Simulation summary

Compound  Space group  Case  Theory  Result
(01-11) Ir3Pd2CuO6 surface  P-3m1  -  r²SCAN  surface energy 1.31 J/m²
CuPdO2  P42/mmc  temperature: 300  Boltzmann equation in PET-OMat, on a structure that the potential relaxed and DFT didn't  mean lattice thermal conductivity at 300 K by the Boltzmann equation in a learned potential 30.82 W/(m K); lattice thermal conductivity in its best direction at 300 K by the Boltzmann equation in a learned potential 34.73 W/(m K); lattice thermal conductivity in its worst direction at 300 K by the Boltzmann equation in a learned potential 28.87 W/(m K); ratio of the best direction's lattice thermal conductivity to the worst's at 300 K by the Boltzmann equation in a learned potential 1.20; mean lattice thermal conductivity with one isotope of each element at 300 K by the Boltzmann equation in a learned potential 31.90 W/(m K); mean width of the phonons, as a share of their frequency, at 300 K by the Boltzmann equation in a learned potential 1.00 %
Mo2CuO7  C2  -  HSE06, on the structure from r2SCAN  electronic permittivity 4.80
In2AlSb3  I-4m2  -  HSEsol, of the electrons alone, at long wavelengths  birefringence 0.009; refractive index 3.473